Compound, Space group, Case, experiment, Method, Remark, Calculated band-gap energy [eV]
SnAs2Se4, -, 2D form, -, HSE06, "doubtful: the step to a band edge, which was taken from another method's bands, may not hold here", 0.40
FeCoSeTe, -, sheet, -, rSCAN, doubtful, 0.00
InGa2AlP4, Cm, -, -, HSE06@PBE, -, 2.17
TaW4GeSi9, I4mm, +0.5% biaxial strain in the (001) plane, -, PBE, -, 0.00
MnPS3, C2/m, +2.25% uniaxial strain along [010], "unstrained MnPS3 (monoclinic, C2/m): optical gap = 3.0 eV", PBE0, -, 3.69
phi-In2Ag, -, +1.6% biaxial strain parallel to (001), "unstrained In2Ag (C16, I4/mcm): band gap = 0 eV (a metal, no gap)", PBE, -, 0.00
V2MgCaP4, "P4/mmm, No. 123", -, -, PBE, -, 0.00
PbSnSi2O8, "Pm, No. 6", at the lattice parameters of SnGeSi2O8, -, PBEsol, -, 1.83